c-Si, (111)-oriented surface, slab thickness 15.7 Å, H-passivated by PW91 -> electron affinity 3.9 eV